Calculated properties

18H-SiC [P3m1], +2% biaxial strain in the (11-20) plane / Tersoff (force field) / energy relative to the unstrained cell 13.88 meV/atom / mean in-plane stress, positive in tension 10.63 GPa
MoRu9 [P-6m2, No. 187], (0001) plane strained biaxially by -1.5%, remaining dimensions unchanged / GFN1-xTB (tight binding) / energy relative to the unstrained cell 9.622 meV/atom / mean in-plane stress, positive in tension -7.885 GPa
Ta3AlC2 MAX phase, under uniaxial strain of -1.5% in the [0001] direction / MACE-MPA-0 (machine-learned potential) / energy relative to the unstrained cell 2.954 meV/atom / uniaxial stress, positive in tension -4.851 GPa
silver tetraiodobismuthate (AgBiI4) [Imma, No. 74], sheared by +4.5% between the [100] and [001] axes / r²SCAN / energy relative to the unstrained cell 1.586 meV/atom / shear stress 0.280 GPa
rutile magnesium difluoride [P4_2/mnm, No. 136], biaxially strained by -3.6% in the (001) plane / PET-OMAD-S+D3(BJ) (machine-learned potential) / energy relative to the unstrained cell 17.82 meV/atom / mean in-plane stress, positive in tension -7.639 GPa
Ba2SrTi3O9 [Cmmm, No. 65], +2.4% [100] uniaxial strain, lateral dimensions fixed / MACE-MPA-0 (machine-learned potential) / energy relative to the unstrained cell 6.988 meV/atom / uniaxial stress, positive in tension 7.064 GPa
Sn2S3Se [Pmc21], +2.4% uniaxial strain along [010] / SevenNet-l3i5+D3(BJ) (machine-learned potential) / energy relative to the unstrained cell 3.625 meV/atom / uniaxial stress, positive in tension 1.984 GPa
TiPt3Si3Ge [Pm, No. 6], under uniaxial strain of -2% in the [010] direction / MACE-MPA-0 (machine-learned potential) / energy relative to the unstrained cell 1.368 meV/atom / uniaxial stress, positive in tension -1.399 GPa
orthorhombic MnAl6, biaxially strained by +0.75% in the (001) plane / PET-OMAD-S (machine-learned potential) / energy relative to the unstrained cell 1.038 meV/atom / mean in-plane stress, positive in tension 1.470 GPa
Cd2ZnS3 [I-4m2, No. 119], (001) plane strained biaxially by +3%, remaining dimensions unchanged / AM05 / energy relative to the unstrained cell 15.81 meV/atom / mean in-plane stress, positive in tension 3.400 GPa
anti-K2NiF4-type Ca4Sb2O, (001) plane strained biaxially by -3%, remaining dimensions unchanged / PET-OMat-S (machine-learned potential) / energy relative to the unstrained cell 19.55 meV/atom / mean in-plane stress, positive in tension -4.361 GPa
ordered Ba0.5Sr0.5Hf0.5Ti0.5O3 [Pmmm, No. 47], under uniaxial strain of +0.75% in the [001] direction / MACE-MPA-0 (machine-learned potential) / energy relative to the unstrained cell 0.597 meV/atom / uniaxial stress, positive in tension 1.877 GPa
BiScSeTe2, two-dimensional crystal, uniaxial strain of +1.2% parallel to the shortest primitive vector / GGA-PBEsol / energy relative to the unstrained cell 0.713 meV/atom / uniaxial stress, positive in tension 0.759 N/m
TlInN2 [P3m1, No. 156], biaxially strained by -1% in the (10-10) plane / GGA-PBEsol / energy relative to the unstrained cell 2.123 meV/atom / mean in-plane stress, positive in tension -1.887 GPa
PtNiAl3 [P3m1, No. 156], under uniaxial strain of -1.6% in the [1-100] direction / MACE-MPA-0 (machine-learned potential) / energy relative to the unstrained cell 2.176 meV/atom / uniaxial stress, positive in tension -2.903 GPa
ordered W0.25Mo0.75O3 [Pm, No. 6], biaxially strained by +1.2% in the (001) plane / rVV10 / energy relative to the unstrained cell 2.681 meV/atom / mean in-plane stress, positive in tension 2.669 GPa
ordered W0.25Mo0.75 [P2/m, No. 10], under uniaxial strain of +3% in the [100] direction / PET-OMat-S (machine-learned potential) / energy relative to the unstrained cell 11.07 meV/atom / uniaxial stress, positive in tension 7.200 GPa
3R-indium(II) selenide, under uniaxial strain of -3% in the [0001] direction / r2SCAN+D4 / energy relative to the unstrained cell 2.534 meV/atom / uniaxial stress, positive in tension -0.925 GPa
Ru2GeSi [P21], -2.25% uniaxial strain along [010], other dimensions held / GGA-PBE / energy relative to the unstrained cell 6.539 meV/atom / uniaxial stress, positive in tension -6.764 GPa
Ba4ZrTiSn2O12 [I4/mmm], +2% biaxial strain in the (100) plane / PET-OMAD-S+D3(BJ) (machine-learned potential) / energy relative to the unstrained cell 10.65 meV/atom / mean in-plane stress, positive in tension 6.103 GPa
B1 lithium chloride, +1.6% [001] uniaxial strain, lateral dimensions fixed / GGA-PBE / energy relative to the unstrained cell 0.668 meV/atom / uniaxial stress, positive in tension 0.759 GPa
Zn3S2Se [C222, No. 21], under uniaxial strain of +1.2% in the [010] direction / PET-MAD-S 1.6+D3(BJ) (machine-learned potential) / energy relative to the unstrained cell 0.835 meV/atom / uniaxial stress, positive in tension 1.215 GPa
ZnPbO2 [P4mm, No. 99], under uniaxial strain of +0.8% in the [110] direction / rev-vdW-DF2 / energy relative to the unstrained cell 0.534 meV/atom / uniaxial stress, positive in tension 1.345 GPa
YSiGeNbS8 [I-4m2, No. 119], biaxially strained by -1% in the (001) plane / GGA-PBE / energy relative to the unstrained cell 1.719 meV/atom / mean in-plane stress, positive in tension -1.260 GPa
Ga2AlN3 [Immm], -1% uniaxial strain along [100] / GGA-PBEsol / energy relative to the unstrained cell 1.247 meV/atom / uniaxial stress, positive in tension -4.427 GPa
Ca4P2O [I4/mmm, No. 139], sheared by +3.38% between the [001] and [110] axes / PET-OMat-S (machine-learned potential) / energy relative to the unstrained cell 3.276 meV/atom / shear stress 1.401 GPa
InAlO3 [R32], +1% biaxial strain in the (0001) plane, other dimensions held / MACE-MPA-0 (machine-learned potential) / energy relative to the unstrained cell 3.227 meV/atom / mean in-plane stress, positive in tension 4.656 GPa
WTi3Si4 [Pmm2, No. 25], -1.5% [001] uniaxial strain, lateral dimensions fixed / GGA-PBEsol / energy relative to the unstrained cell 2.312 meV/atom / uniaxial stress, positive in tension -3.340 GPa
anatase titania, (100) plane strained biaxially by +3%, remaining dimensions unchanged / GFN1-xTB (tight binding) / energy relative to the unstrained cell 13.29 meV/atom / mean in-plane stress, positive in tension 6.334 GPa
ordered Mg0.5Zn0.5O [R-3m, No. 166], under uniaxial strain of -1.5% in the [11-20] direction / LDA / energy relative to the unstrained cell 1.786 meV/atom / uniaxial stress, positive in tension -4.217 GPa
In2GaAl3N6 [Cm, No. 8], under uniaxial strain of +2.4% in the [100] direction / PET-MAD-S 1.6+D3(BJ) (machine-learned potential) / energy relative to the unstrained cell 5.413 meV/atom / uniaxial stress, positive in tension 5.978 GPa
Li2NbBiO6 [R-3, No. 148], biaxially strained by +1.5% in the (0001) plane / GGA-PBE / energy relative to the unstrained cell 2.907 meV/atom / mean in-plane stress, positive in tension 2.783 GPa